Ag₂SbSe₂S [Cmc2₁, no. 36]
functional: r²SCAN+rVV10
Fermi-level density of states: 0.77 per eV per atom

RbNbO(AsO₄)Cl [P4/nmm, no. 129]
functional: DFT-HSE06
calculated smallest direct gap: 4.83 eV
calculated fundamental gap including spin–orbit effects: 4.80 eV

Mn₃PdS₆ [R3̄, no. 148]
functional: DFT-r2SCAN
calculated bandgap: 0.00 eV

NbNi₅Ga₄ [P4/mmm, no. 123]
functional: DFT-r2SCAN
perceptual lightness L*: 72
a* (CIELAB colour): 2
CIE b*: -2
chroma in the CIE L*a*b* colour space: 3

Sm₃Cu₃Sb₄ [I4̄3d, no. 220]
functional: DFT-r2SCAN
n(Sm 5d) per atom summed over filled states: 2.3
VBM-referenced center of mass of the occupied Sm 5d partial DOS: -2.68 eV
n(Cu 3d) per atom summed over filled states: 9.7
VBM-referenced center of mass of the occupied Cu 3d partial DOS: -3.44 eV
n(Sb 5s) per atom summed over filled states: 1.6
VBM-referenced center of mass of the occupied Sb 5s partial DOS: -9.47 eV

Sc₂InS [R3̄m, no. 166]
functional: DFT-r2SCAN
hyperbolic spectral bandwidth Δ(ħω): 0.00 eV
mean imaginary dielectric constant ε₂ due to interband transitions at wavelengths of 800 to 2500 nm: 25

CoNiP [P4/nmm]
functional: DFT-r2SCAN
atomic volume: 10.7 Å³ per atom

Y₄NiAu₃ [Pmm2, no. 25]
functional: DFT-r2SCAN
plasma frequency: 3.82 eV
Fermi-surface rms average of v_F: 4.50 ×10⁵ m/s
bulk resistivity × electron mean free path: 16.5 ×10⁻¹⁶ Ω m²
minimum plasma energy ħω_p: 2.68 eV
highest plasma frequency ω_p in any direction: 4.38 eV
ρ_0λ along the best axis: 12.8 ×10⁻¹⁶ Ω m²